Q: What does optB88-vdW//r²SCAN+rVV10 give for MoF6 adsorbed on a full inhibitor layer of (dimethylamino)trimethylsilane (bound by SiMe3(NMe2) + H* → SiC3H9* + C2H7N; 2.8 per nm²) on amorphous SiO$_{2}$ surface bearing 4.1 OH groups per nm² (1.45 nm² cell) (remark: not checked against measurements; one patch of a glass that a learned potential made; the slab has a lower form)?
A: The molecular adsorption energy (negative if bound) is -0.45 eV.